DFT results

Formula, Space group, Case, Functional, Remark, Conduction-band effective mass [m0]
Sr2MgS3, P-3m1, -, TASK, -, 0.44
BiSF, Pnma, "free-standing 2D crystal, 2-layer slab", rVV10, -, 0.34
LiCaCoH6, F-43m, -, DFT (r2SCAN), -, 0.69
YTlSSe, P6_3mc, -, r2SCAN+SOC, -, 0.70
Pd2Ge2S4TeSe, Cm, -, vdW-DF-cx, -, 0.31
PbMn2Br6, C2/m, "free-standing 2D crystal, number of layers: 1", r2SCAN+D3(BJ), "doubtful: the k-points may have missed a band edge, or a crossing of bands", 1.47
Ga2SeS, Imm2, -, DFT (r2SCAN), doubtful, 0.48
Al3In2P3Sb2, Imm2, -, DFT (r2SCAN), -, 0.15
InGa5Se2S4, Cm, "free-standing 2D crystal, number of layers: 1", DFT-LDA, -, 0.18
BiInSb2Te6, Pm, "free-standing 2D crystal, number of layers: 1", rev-vdW-DF2, doubtful: the gap is so narrow that the bands may be inverted, 0.23
GeSiO4, Pmmm, -, DFT (PBEsol), -, 0.34
Sb4SiSe2S6, R3m, -, DFT (PBEsol), doubtful, 0.28
Au4SiGeO6, P1, -, DFT (PBEsol), doubtful: two programs disagree under PBEsol, 0.77
Cs4BeP2, R-3m, -, DFT-LDA, -, 0.34
Pb2Sn2S3Se, R-3m, -, LAK, doubtful, 0.15
RbLiWO4, I-4, -, DFT (PBEsol), -, 0.67